| Formula | Space group | Case | Functional | Remark | Specific surface energy [J/m2] | measured |
|---|---|---|---|---|---|---|
| ZnMnTe2(11-20) slab | R3m, no. 160 | slab thickness = 6.5 Å | PET-OMat-S (machine-learned potential) | not the ground state | 0.3 | - |
| α-cristobalite silica(001) slab | - | slab thickness = 5.2 Å | LDA | - | 2.3 | SiO2 (amorphous): mean surface energy 0.27 J/m² (surface enthalpy) |
| alpha-titanium(III) oxide(10-11) slab | - | slab thickness = 4.2 Å | PBEsol | - | 1.5 | - |
| full-Heusler SnMnNi2(110) slab | - | slab thickness = 4.3 Å | MACE-MPA-0 (machine-learned potential) | - | 1.2 | - |
| Fe2CsAs2(101) slab | I4/mmm, no. 139 | slab thickness = 7.2 Å | PW91 | doubtful: it includes the strain energy of another functional's geometry | 0.7 | - |
| ZrTiN2 | Pmmn | (010) surface, 6.6 Å film | PBEsol | - | 1.5 | - |
| Sc2O3 (scandium oxide) | C2/m, no. 12 | (100) slab, slab thickness = 5.6 Å | rigid-ion Morse (force field) | - | 1.5 | - |
| Ga3PAs2(010) slab | Imm2, no. 44 | slab thickness = 17.8 Å | RPBE+D3 | - | 0.7 | - |
| Ti2ZrC(11-20) slab | P63/mmc, no. 194 | slab thickness = 7.6 Å | PBEsol | - | 2.5 | - |
| AlGa4P4As(11-20) slab | R3m, no. 160 | slab thickness = 3.9 Å | SevenNet-l3i5 (machine-learned potential) | - | 0.6 | - |
| NiCo2Si6(100) slab | I4/mmm, no. 139 | slab thickness = 7.5 Å | r2SCAN | - | 1.8 | - |
| cotunnite (PbCl2) | Pnma | (010) surface, 6.7 Å film | LDA | doubtful: it includes the strain energy of another functional's geometry | 0.3 | - |
| TiNbSi4 | Pmma | (100) surface, 7.1 Å film | PBEsol | - | 1.7 | - |
| Be2CaCS(11-20) slab | P3m1, no. 156 | slab thickness = 6.9 Å | WC | doubtful: it includes the strain energy of another functional's geometry | 0.9 | - |
| Zr5C2N3(100) slab | C2/m, no. 12 | slab thickness = 10.9 Å | PET-MAD-S 1.6 (machine-learned potential) | - | 2.0 | - |
| Ni2FeMn(100) slab | I-4m2, no. 119 | slab thickness = 5.3 Å | MEAM (force field) | - | 2.0 | - |
| TiZrSi2(100) slab | Pmn21, no. 31 | slab thickness = 5.6 Å | WC | doubtful: it includes the strain energy of another functional's geometry | 2.1 | - |
| TaMoN2 | P-3m1 | (10-10) surface, 5.0 Å film | vdW-DF | doubtful: it includes the strain energy of another functional's geometry | 1.9 | - |
| IrWO5 | Amm2 | (010) surface, 3.9 Å film | PBEsol | - | 0.6 | - |
| InTe | Fm-3m | (001) surface, 9.4 Å film | PBE | - | 0.2 | - |
| GaP (gallium phosphide) | - | (110) slab, slab thickness = 7.7 Å | PW91 | - | 0.7 | surface energy 1.5 J/m² (single crystal, (110) face, indentation bend fracture) |
| SbVSe4 | Imma | (110) surface, 5.2 Å film | SevenNet-l3i5 (machine-learned potential) | - | 0.0 | - |
| PdSbSe | P213 | (001) surface, 9.5 Å film | PBE | doubtful: it includes the strain energy of another functional's geometry | 0.5 | - |
| orthorhombic NiTiSi(001) slab | Pnma, no. 62 | slab thickness = 7.0 Å | PBEsol | - | 2.9 | - |